Computed values

r2SCAN run on diamond cubic silicon (#227), Au_Si–Te_Si center, lowest-energy structure taken separately for each charge finished: relaxation volume (charge 0) = 16.5 Å³, slope of the formation energy with tensile biaxial strain in the (001) plane (charge 0, minimum over orientations) = -166 meV/%, slope of the formation energy with tensile biaxial strain in the (001) plane (charge 0, maximum over orientations) = -106 meV/%, slope of the formation energy with tensile strain under uniaxial stress along [110] (charge 0, minimum over orientations) = -103 meV/%, slope of the formation energy with tensile strain under uniaxial stress along [110] (charge 0, maximum over orientations) = -25 meV/%
RPBE//rev-vdW-DF2 run on OH adsorbed on Rh(111) precovered with 2.5 Me-amd per nm², 1.57 nm² cell, Me-amd: N,N'-dimethylacetamidinate (remark: the same calculation in rev-vdW-DF2 missed its lab check on clean surfaces; the clean surface's cell may differ in width) finished: change in adsorption energy from the clean surface (positive if weaker) = -0.02 eV
r2SCAN ΔSCF on r2SCAN+rVV10 geometries run on bare InP(110), Ti atom (in C6H18N3Ti; bonded to 3 N, and to P of the surface) of the adsorbed product of the step Ti(NMe2)4 → Ti(NMe2)3* + NMe2*, coverage 0.68 per nm² (remark: not checked against measurements; the product may have lower forms; less sure for a transition metal in a compound) finished: initial-state part of the Ti 2p3/2 shift (relative to Ti bonded to 4 N in gaseous Ti(NMe2)4) = 2.21 eV
PBEsol at r2SCAN's lattice run on wurtzite GaN (P63mc), Si on Ga's site next to interstitial N, charge +1, Cs symmetry, local vibrational mode: the highest of 11, mainly a stretch of N-N finished: harmonic wavenumber = 1278 cm-1
r2SCAN run on Cu₂O (copper(I) oxide) (#224), Cl_O–Cl_O center, charge -2, atom: Cl with 4 Cu at 2.17 to 2.54 Å and 1 O at 2.77 Å, part of the defect finished: Bader charge of Cl (ground state) = -0.61 e
r2SCAN run on additional ruthenium atom in the amorphous TiSi₂O₆ matrix, +2 charge state, Fermi level at the middle of the gap, averaged over supercells using the most stable site in each (remark: not checked against measurements; a learned potential made the glass) finished: solution energy (against bulk Ru) = 2.11 eV, solution energy (against a free Ru atom) = -4.17 eV
HSE06 (partly with r2SCAN force constants) + T-matrix and Boltzmann transport run on ZnInGaO₄ (indium gallium zinc oxide) (#160), Ge_Zn defect, ordered approximant, net defect charge +2 e, 1×10²⁶ defects/m³, e-ph scattering omitted (remark: the same calculation in r2SCAN missed its lab check on dopants that give free carriers; the defect's scattering is probably a little low; the real, disordered material conducts heat much less well) finished: mean phonon-defect scattering rate from the force-constant change alone (0.5 THz) = 0.024 ns⁻¹, mean phonon-defect scattering rate from the force-constant change alone (1 THz) = 0.58 ns⁻¹
r2SCAN run on TiSi₂ (titanium disilicide) (#70), free-standing 0.87 nm thick (111) film, a<b<c axis convention, 14 atomic layers, both sides ending in Si with the cut 0.28 Å above the next Si layer, ordered layer of adsorbed O (4.4 atoms/nm²) on the top surface (remark: partly reconstructed from the ideal cut) finished: density of states at the Fermi level (per atom of the conductor) = 0.488 states/(eV atom)